{"compound": "Σ21 (541)[-111] symmetric tilt grain boundary in CsCl-type RuAl", "method": "GGA-PBEsol", "remark": "not checked against measurements", "GBE (grain boundary energy) [J/m²]": 1.617}
{"compound": "asymmetric 52.2° grain boundary (3 -4 0)/(2 -11 10) (Σ75) in bcc W", "method": "GGA-PBEsol", "remark": "not checked against measurements", "grain boundary energy (γgb) [J/m²]": 2.52}
{"compound": "(-4 7 -1)/(1 -6 13) asymmetric GB (θ = 67°) of WSi2 (C11b)", "method": "r²SCAN", "remark": "not checked against measurements", "grain boundary energy (γgb) [J/m²]": 2.26}
{"compound": "Σ5 [001](310) symmetrical tilt boundary in face-centered cubic rhodium", "method": "r²SCAN", "remark": "this method missed its lab check", "grain boundary energy (γgb) [J/m²]": 1.458, "excess volume per unit area [angstrom]": 0.35}
{"compound": "the Σ3 (110)/(114)[1-10] asymmetric tilt grain boundary in CsCl-type IrAl", "method": "GGA-PBEsol", "remark": "not checked against measurements", "GBE (grain boundary energy) [J/m²]": 1.276}
{"compound": "Σ83 (735)[11-2] symmetric tilt grain boundary in bcc Mo", "method": "r²SCAN", "remark": "this method missed its lab check", "grain boundary energy (γgb) [J/m²]": 2.1, "excess volume per unit area [angstrom]": 0.24}
{"compound": "the (30-32)[1-210] symmetric tilt grain boundary in AlB2-type TiB2", "method": "RPBE", "remark": "not checked against measurements", "GBE (grain boundary energy) [J/m²]": 2.546}
{"compound": "the Σ7 (321)[-111] symmetric tilt grain boundary in diamond-cubic C", "method": "HSE", "remark": "not checked against measurements", "GBE (grain boundary energy) [J/m²]": 4.235}
{"compound": "Σ49 (9-14)[11-2] symmetric tilt grain boundary in fcc Cu", "method": "r²SCAN", "remark": "this method missed its lab check", "grain boundary energy (γgb) [J/m²]": 1.033, "excess volume per unit area [angstrom]": 0.30}
{"compound": "(10-12)[1-210] STGB in hcp Re", "method": "RPBE", "remark": "the same calculation in r2SCAN missed its lab check", "GBE (grain boundary energy) [J/m²]": 0.640}
{"compound": "the asymmetric 31° grain boundary (-1 1 -5)/(2 -1 4) in C54 TiSi2", "system": "with a the shortest axis and c the longest", "method": "RPBE", "remark": "not checked against measurements", "grain boundary energy (γgb) [J/m²]": 1.41}
{"compound": "fcc Au Σ13(510)[001] STGB", "method": "RPBE", "remark": "the same calculation in r2SCAN missed its lab check", "GBE (grain boundary energy) [J/m²]": 0.342}
{"compound": "Σ75 (7-51)[11-2] symmetric tilt grain boundary in CsCl-type NiAl", "method": "RPBE", "remark": "not checked against measurements; may depend on the cell's size", "GBE (grain boundary energy) [J/m²]": 1.094}
{"compound": "the (40-43) twin boundary in WC-type MoP", "method": "r²SCAN", "remark": "not checked against measurements", "grain boundary energy (γgb) [J/m²]": 1.751, "excess volume per unit area [angstrom]": 0.29}
{"compound": "Σ59 symmetric tilt GB with boundary plane (553) and tilt axis [1-10] in FCC iridium", "method": "RPBE", "remark": "the same calculation in r2SCAN missed its lab check", "GBE (grain boundary energy) [J/m²]": 1.407}
{"compound": "the Σ13 (320)[001] symmetric tilt grain boundary in bcc Fe", "method": "GGA-PBEsol", "remark": "the same calculation in r2SCAN missed its lab check; may depend on the cell's size", "GBE (grain boundary energy) [J/m²]": 1.808}
{"compound": "Σ51 (551)[1-10] symmetric tilt grain boundary in rock-salt HfN", "method": "r²SCAN", "remark": "not checked against measurements; a lower structure may exist", "grain boundary energy (γgb) [J/m²]": 1.789, "excess volume per unit area [angstrom]": 0.61}
{"compound": "Σ3 (110) twist grain boundary in bcc Nb", "method": "GGA-PBEsol", "remark": "the same calculation in r2SCAN missed its lab check", "GBE (grain boundary energy) [J/m²]": 0.280}
{"compound": "Σ81 (778)[1-10] symmetric tilt grain boundary in bcc Ta", "method": "r²SCAN", "remark": "this method missed its lab check; a lower structure may exist; may depend on the cell's size", "GBE (grain boundary energy) [J/m²]": 1.344, "excess volume per unit area [angstrom]": 0.20}
{"compound": "Σ37 (43-70) twin boundary in WC-type TaN", "method": "RPBE", "remark": "not checked against measurements", "GBE (grain boundary energy) [J/m²]": 1.883}
{"compound": "[1-10] asymmetric tilt Σ3 (33-1)/(1 1 13) GB of Si (diamond structure)", "method": "GGA-PBEsol", "remark": "not checked against measurements", "GBE (grain boundary energy) [J/m²]": 0.684}
{"compound": "asymmetric 96° grain boundary (1 -13 4)/(-1 5 5) in C49 ZrSi2", "method": "RPBE", "remark": "not checked against measurements", "grain boundary energy (γgb) [J/m²]": 0.9}
{"compound": "Σ7 (41-50)[0001] symmetric tilt grain boundary in hcp Zr", "method": "RPBE", "remark": "the same calculation in r2SCAN missed its lab check; a lower structure may exist; may depend on the cell's size; the boundary is a wide layer", "GBE (grain boundary energy) [J/m²]": 0.518}
{"compound": "MoSi2 (C11b), (334)[1-10] symmetric tilt grain boundary", "method": "RPBE", "remark": "not checked against measurements", "GBE (grain boundary energy) [J/m²]": 1.933}